DFT results

* monoclinic Fe2RuCo3Ga6 (No. 12): r2SCAN (remark: doubtful) density of states within about 0.4 eV of the Fermi level 0.452 states/eV per atom, highest zone-centre vibration of the computed cell 293.6 cm⁻¹, largest spin moment on one atom 2.316 μB
* monoclinic ordered Mg0.5Cd0.25Zn0.25Se (No. 8), (001) biaxial strain, ε = -1.6%: r2SCAN lowest optical phonon at the zone centre (negative if imaginary) 42.81 cm⁻¹, mean electronic relative permittivity 5.194, long-wavelength refractive index (mean over directions) 2.279
* hexagonal CsNbS2 (No. 187): MACE-MPA-0+D3(BJ) (machine-learned potential) formation energy -1.21 eV per atom
* monoclinic V2TaC2 (No. 15): r2SCAN formation energy -0.62 eV per atom
* tetragonal LiCa2NSe (No. 123), in the LiCa2NTe lattice: PBEsol+D3 theoretical band gap 0.84 eV
* monoclinic Si6CSn2Ge3 (No. 5), (001) biaxial strain, ε = -1.6%: PBEsol volume 20.0 Å³ per atom
* rhombohedral ordered MgHf0.5Ti0.5O3 (No. 146): r2SCAN volume 10.8 Å³ per atom
* Ba2Sr2Ti2Te3Se5 (P1): PET-OMat-S (machine-learned potential) volume 34.5 Å³ per atom
* cubic Nb2CrMn (No. 225), in the Nb2CrRu lattice: r²SCAN+rVV10 density of states within about 0.2 eV of the Fermi level 0.555 states/eV per atom, spin polarisation near the Fermi level -63.37 %, largest spin moment on one atom 1.053 μB
* rock-salt CdSe, pressure: 0.5 GPa: PBEsol bulk modulus 74 GPa [lab value: CdSe (6-coordinate, Fm-3m): bulk modulus = 74 GPa (high-pressure phase)]
* hexagonal Zr6PtBi2 (No. 189): HSE06 bulk modulus 119 GPa
* MgRhF6 (R-3): r2SCAN (remark: without LO-TO splitting) highest zone-center phonon frequency 630 cm⁻¹
* rhombohedral Ca2PtBi3 (No. 155): BEEF-vdW (remark: doubtful: the cell and its end members may not have kept one structure) energy of mixing from CaBi and PtBi in the P63/mmc structure 76.20 meV/atom
* Sn4SSeTe2 (R3m), +3.6% biaxial strain in the (11-20) plane: PET-OMat-S (machine-learned potential) (remark: doubtful: the cells may differ in a second way, such as a distortion that only some of them made, so their differences needn't come from the stated change) energy relative to the unstrained cell 11.24 meV/atom
* Eu4O4SeS (C2/m): HSE06 (remark: doubtful) theoretical band gap 1.34 eV
* monoclinic Sc3Tl2InS6 (No. 12): r2SCAN mean distance from the S site to its first shell of neighbours 2.747 Å